{"compound": "BiTa2V", "space_group": "Pm", "method": "r²SCAN+rVV10", "formation energy [eV/atom]": 0.02}
{"compound": "F5GaNi", "space_group": "C2/c", "method": "r²SCAN+U", "formation energy [eV/atom]": -2.58}
{"compound": "GaN4Sr3Y", "space_group": "P2_1/m", "system": "no spin", "method": "DFT-r2SCAN", "formation energy [eV/atom]": -0.95}
{"compound": "CoNiTe3", "space_group": "I4_1/amd", "method": "r²SCAN+rVV10", "formation energy [eV/atom]": -0.20}
{"compound": "F6SrTi", "space_group": "I4/m", "method": "DFT-r2SCAN", "formation energy [eV/atom]": -3.91}
{"compound": "Cu6InO8", "space_group": "Fm-3m", "method": "r²SCAN+U", "formation energy [eV/atom]": -0.93}
{"compound": "CaFeMo", "space_group": "P2_1/m", "method": "DFT-r2SCAN", "formation energy [eV/atom]": 0.36}
{"compound": "FLiMnMoO4", "space_group": "Cc", "method": "DFT-r2SCAN", "formation energy [eV/atom]": -2.37}
{"compound": "BiKO6OsSc", "space_group": "P2_1", "method": "DFT-HSE06", "formation energy [eV/atom]": -1.84}
{"compound": "CCl7Tc", "space_group": "P2_1/c", "method": "r²SCAN+rVV10", "formation energy [eV/atom]": -0.70}
{"compound": "AlGaHo", "space_group": "Cmcm", "system": "no spin", "method": "DFT-r2SCAN", "formation energy [eV/atom]": -0.63}
{"compound": "Ba6Hf3MgO18OsRu", "space_group": "Pm", "method": "DFT-r2SCAN", "formation energy [eV/atom]": -2.98}
{"compound": "Mn6PtSi", "space_group": "P-6m2", "method": "DFT-r2SCAN", "formation energy [eV/atom]": -0.29}
{"compound": "GeMgP4Sr3", "space_group": "P2_12_12_1", "method": "DFT-r2SCAN", "formation energy [eV/atom]": -1.01}
{"compound": "AlB3Ga2", "space_group": "P-3", "method": "DFT-r2SCAN", "formation energy [eV/atom]": 0.13}
{"compound": "F6FeO6Ta3", "space_group": "R-3", "method": "r²SCAN+U+rVV10", "formation energy [eV/atom]": -3.12}